Ca7Ge3N2 (space group Cmmm), (010) surface plane by r2SCAN -> surface energy 0.79 J/m²